BeCu2SiTeSe3 (Cm) was studied in DFT (PBEsol), where its atomic volume equals 21 Å3/atom. Zn5Cd3S6Te2 (P3m1, No. 156) ((0001) in-plane biaxial strain of -1.6%) was studied in SevenNet-0+D3(BJ) (machine-learned potential), where its atomic volume equals 23 Å3/atom. Within r2SCAN meta-GGA, AgCuSnTe3 (silver copper tin telluride) (P21/m, No. 11) (-0.8% uniaxial deformation along [100]) is found to have an atomic volume of 26 Å3/atom. Within HSE06 hybrid DFT, Sn4Pd2CaSrSi2 (C2, No. 5) is found to have an atomic volume of 23 Å3/atom. Within r2SCAN meta-GGA, CdGePSb (Cc, No. 9) (P1 ordering, 67% unlike pairs) is found to have an atomic volume of 27 Å3/atom. Ru2NiCu2Al5 intermetallic (Cm, No. 8) was studied in r2SCAN+rVV10, where its atomic volume equals 14 Å3/atom. Within r2SCAN+D3(BJ), HfTi2S6 (hafnium titanium sulfide) (C2/m, No. 12) is found to have an atomic volume of 20 Å3/atom. TaTiSn2Se8 (C2/m) was studied in PET-OMat-S (machine-learned potential), where its atomic volume equals 26 Å3/atom. Within r2SCAN+rVV10, Ni2CuIn4 (R-3m) is found to have an atomic volume of 18 Å3/atom. Within TPSS, LaPdGa intermetallic (P-6m2, No. 187) is found to have an atomic volume of 23 Å3/atom. TiTaCo3Ni intermetallic (R3m, No. 160) was studied in PET-OMat-S (machine-learned potential), where its atomic volume equals 12 Å3/atom. HfAlGe (hafnium aluminum germanide) (Cmcm, No. 63) ((001) in-plane biaxial strain of -0.75%) was studied in r2SCAN meta-GGA, where its atomic volume equals 18 Å3/atom. AlGa6AsSb6 (R3m, No. 160) was studied in r2SCAN meta-GGA, where its atomic volume equals 28 Å3/atom. Within r2SCAN meta-GGA, PbTi2SnO6 (Fm-3m) (at 8 GPa) is found to have an atomic volume of 12 Å3/atom. Mo3TiSSe7 (Cm, No. 8) was studied in rev-vdW-DF2, where its atomic volume equals 20 Å3/atom. Pd4Ag5 (Immm) was studied in r2SCAN meta-GGA, where its atomic volume equals 16 Å3/atom.